DFT results

crystal, space group, system, method, remark, result
In2PSb, "P3m1, trigonal", -, GGA-PBEsol, -, density of states within about 0.2 eV of the Fermi level 0.057 states/eV per atom; shear modulus (Hill average) 23.06 GPa; Young's modulus (Hill average) 60.14 GPa; elastic constant C11 82.52 GPa; elastic constant C12 38.55 GPa; elastic constant C13 28.81 GPa
bcc Fe, Im-3m, "(110) surface, 10.0 Å film", GGA-PBE, -, density of states within about 0.2 eV of the Fermi level 1.156 states/eV per atom; spin polarisation near the Fermi level 11.99 %; largest spin moment on one atom 2.541 μB
(110) PdNiGaAl surface, "P4mm, tetragonal", t_film = 4.2 Å, GGA-PBE, -, density of states within about 0.2 eV of the Fermi level 0.585 states/eV per atom
(110) TiNbGe4 surface, "F222, orthorhombic", t_film = 4.4 Å, GGA-PBEsol, -, density of states within about 0.2 eV of the Fermi level 0.519 states/eV per atom
(110) vacancy-ordered double perovskite Cs2WCl6 surface, -, t_film = 7.2 Å, r²SCAN, -, density of states within about 0.2 eV of the Fermi level 1.598 states/eV per atom
Pd, Fm-3m, "(111) surface, 15.7 Å film", RPBE, -, density of states within about 0.2 eV of the Fermi level 2.137 states/eV per atom
nisbite (NiSb2), -, "(010) face, t_film = 15.9 Å", LDA, -, density of states within about 0.2 eV of the Fermi level 0.480 states/eV per atom
(11-20) CoAl surface, "R-3m, rhombohedral", t_film = 6.8 Å, GGA-PBEsol, -, density of states within about 0.2 eV of the Fermi level 1.057 states/eV per atom; spin polarisation near the Fermi level -42.69 %; largest spin moment on one atom 1.072 μB
(010) MoP2 surface, "Cmc2_1, orthorhombic", t_film = 11.2 Å, GGA-PBEsol, -, density of states within about 0.2 eV of the Fermi level 0.263 states/eV per atom
Hf2ZrCN2, Imm2, -, GGA-PBE, -, density of states within about 0.2 eV of the Fermi level 0.257 states/eV per atom
(100) WTiO4 surface, "I-4m2, tetragonal", t_film = 5.8 Å, r²SCAN, -, density of states within about 0.2 eV of the Fermi level 0.293 states/eV per atom
Ge3C, R3m, "(11-20) surface, 5.4 Å film", r²SCAN, -, density of states within about 0.2 eV of the Fermi level 0.420 states/eV per atom
(010) ZrTi2N3 surface, "Immm, orthorhombic", t_film = 6.5 Å, r²SCAN, -, density of states within about 0.2 eV of the Fermi level 0.400 states/eV per atom
(11-20) θ-TaN surface, "P-6m2, hexagonal", t_film = 4.4 Å, r²SCAN, -, density of states within about 0.2 eV of the Fermi level 0.924 states/eV per atom
(100) PtBi2 surface, "I4/mmm, tetragonal", t_film = 10.2 Å, WC, -, density of states within about 0.2 eV of the Fermi level 0.271 states/eV per atom
(11-20) Ti2Co3Al3 surface, "R3m, rhombohedral", t_film = 6.9 Å, r²SCAN, doubtful, density of states within about 0.2 eV of the Fermi level 0.686 states/eV per atom; spin polarisation near the Fermi level -23.95 %; largest spin moment on one atom 2.050 μB